Calculated properties

cubic Au-Sn-Bi compound AuSnBi (space group F-43m, no. 216), neutral Bi on the Sn site (Bi$_{\mathrm{Sn}}$), 24-atom cell
functional: r2SCAN
average nearest-neighbor outward relaxation at the defect site: 0.067 Å
maximum host-atom displacement: 0.067 Å

trigonal FrRb$_2$Br$_3$ (francium rubidium bromide) (space group P-3m1, no. 164), neutral Br monovacancy (V$_{\mathrm{Br}}$) (next to 3 Fr and 3 Rb), 24-atom cell
functional: r2SCAN
average nearest-neighbor outward relaxation at the defect site: 0.010 Å
maximum host-atom displacement: 0.026 Å

rhombohedral TlAsTe$_2$ (space group R3m, no. 160), neutral Tl monovacancy (V$_{\mathrm{Tl}}$), 28-atom cell
functional: r2SCAN
average nearest-neighbor outward relaxation at the defect site: -0.022 Å
maximum host-atom displacement: 0.244 Å

Ba4GeBr4 (space group C2/m), neutral Ge-on-Br antisite (5-fold site), 27-atom cell
functional: r2SCAN
average nearest-neighbor outward relaxation at the defect site: -0.094 Å
maximum host-atom displacement: 0.162 Å

tetragonal Ta-Nb-Rh compound TaNb$_{14}$Rh (space group P4/mmm, no. 123), neutral Ta on the Nb site (Ta$_{\mathrm{Nb}}$) (site 4 of 5), 32-atom cell
functional: r2SCAN
average nearest-neighbor outward relaxation at the defect site: 0.008 Å
maximum host-atom displacement: 0.021 Å

trigonal InBi$_4$Te$_7$ (indium bismuth telluride) (space group P-3m1, no. 164), neutral Te monovacancy (V$_{\mathrm{Te}}$) (site 3 of 4), 36-atom cell
functional: r2SCAN+D3(BJ)
average nearest-neighbor outward relaxation at the defect site: -0.189 Å
maximum host-atom displacement: 0.193 Å

tetragonal Nb-Ag-In compound NbAgIn$_2$ (space group P4/mmm, no. 123), neutral In monovacancy (V$_{\mathrm{In}}$), 32-atom cell
functional: r2SCAN
average nearest-neighbor outward relaxation at the defect site: -0.059 Å
maximum host-atom displacement: 0.155 Å

Cu3Zn (space group C2/m), neutral Cu-on-Zn antisite, 32-atom cell
functional: r2SCAN
average nearest-neighbor outward relaxation at the defect site: -0.015 Å
maximum host-atom displacement: 0.017 Å

trigonal VMoP$_2$ (vanadium molybdenum phosphide) (space group P-3m1, no. 164), neutral P on the Mo site (P$_{\mathrm{Mo}}$), 36-atom cell
functional: r2SCAN
average nearest-neighbor outward relaxation at the defect site: 0.009 Å
maximum host-atom displacement: 0.104 Å

TiSn3S4Te4 (space group Cm), neutral S vacancy (site 3 of 3), 24-atom cell
functional: r2SCAN
average nearest-neighbor outward relaxation at the defect site: 0.012 Å

Sr8BiSb5 (space group I-4), neutral Sr vacancy (site 2 of 2), 28-atom cell
functional: r2SCAN
average nearest-neighbor outward relaxation at the defect site: -0.081 Å
maximum host-atom displacement: 0.615 Å

rhombohedral ordered Mg$_{0.5}$Cd$_{0.25}$Zn$_{0.25}$Te (space group R3m, no. 160), neutral Te monovacancy (V$_{\mathrm{Te}}$) (next to 1 Cd and 3 Zn), 32-atom cell
functional: HSE06
average nearest-neighbor outward relaxation at the defect site: -0.041 Å
maximum host-atom displacement: 1.145 Å

Zn2SnSe4 (space group I-42m), neutral Sn vacancy, 35-atom cell
functional: HSE06
average nearest-neighbor outward relaxation at the defect site: -0.680 Å
maximum host-atom displacement: 0.964 Å

monoclinic InCrGaF$_6$ (indium chromium gallium fluoride) (space group C2, no. 5), neutral F monovacancy (V$_{\mathrm{F}}$) (site 1 of 3), 27-atom cell
functional: HSE06
average nearest-neighbor outward relaxation at the defect site: -0.182 Å
maximum host-atom displacement: 1.088 Å

rhombohedral Sc-Hf-Fe compound Sc$_2$HfFe$_9$ (space group R-3m, no. 166), neutral Fe on the Sc site (Fe$_{\mathrm{Sc}}$), 36-atom cell
functional: PBEsol
average nearest-neighbor outward relaxation at the defect site: -0.041 Å
maximum host-atom displacement: 0.070 Å

tetragonal VRu$_4$Si$_3$ (vanadium ruthenium silicide) (space group P4/mmm, no. 123), neutral Ru on the vanadium site (Ru$_{\mathrm{V}}$), 32-atom cell
functional: r2SCAN
average nearest-neighbor outward relaxation at the defect site: 0.020 Å
maximum host-atom displacement: 0.022 Å

Sn5Ge2Si5 (space group P3m1), neutral Si vacancy (site 3 of 5), 36-atom cell
functional: r2SCAN
average nearest-neighbor outward relaxation at the defect site: -0.403 Å
maximum host-atom displacement: 0.469 Å

rhombohedral InAl$_2$BAs$_4$ (space group R3m, no. 160), neutral B on the As site (B$_{\mathrm{As}}$) (next to 3 Al and 1 In), 32-atom cell
functional: r2SCAN
average nearest-neighbor outward relaxation at the defect site: -0.331 Å
maximum host-atom displacement: 0.437 Å

orthorhombic Pb$_3$SnSe$_4$ (lead tin selenide) (space group Pmn2$_1$, no. 31), neutral Sn on the Se site (Sn$_{\mathrm{Se}}$) (site 2 of 3), 32-atom cell
functional: r2SCAN
average nearest-neighbor outward relaxation at the defect site: 0.013 Å
maximum host-atom displacement: 0.375 Å

monoclinic Mg-Ni-Sn compound Mg$_3$Ni$_8$Sn (space group Cm, no. 8), neutral Mg monovacancy (V$_{\mathrm{Mg}}$) (next to 4 Mg and 12 Ni), 36-atom cell
functional: r2SCAN
average nearest-neighbor outward relaxation at the defect site: -0.031 Å
maximum host-atom displacement: 0.303 Å

tetragonal Nb-Ir-Rh compound Nb$_2$Ir$_9$Rh (space group P4/mmm, no. 123), neutral Rh monovacancy (V$_{\mathrm{Rh}}$), 48-atom cell
functional: r2SCAN
average nearest-neighbor outward relaxation at the defect site: -0.016 Å
maximum host-atom displacement: 0.043 Å

tetragonal InBi$_3$Te$_4$ (indium bismuth telluride) (space group I4/mmm, no. 139), neutral In monovacancy (V$_{\mathrm{In}}$), 40-atom cell
functional: r2SCAN
average nearest-neighbor outward relaxation at the defect site: -0.010 Å
maximum host-atom displacement: 0.092 Å

trigonal silver antimony ditelluride (AgSbTe$_2$) (space group P-3m1, no. 164), neutral Ag monovacancy (V$_{\mathrm{Ag}}$) (site 1 of 2), 36-atom cell
functional: r2SCAN
average nearest-neighbor outward relaxation at the defect site: 0.094 Å
maximum host-atom displacement: 0.118 Å

monoclinic ordered SnS$_{0.75}$SeTe$_{0.25}$ (space group Pm, no. 6), neutral S on the Sn site (S$_{\mathrm{Sn}}$) (next to 4 S and 2 Se), 24-atom cell
functional: r2SCAN+D3(BJ)
average nearest-neighbor outward relaxation at the defect site: 0.008 Å
maximum host-atom displacement: 0.545 Å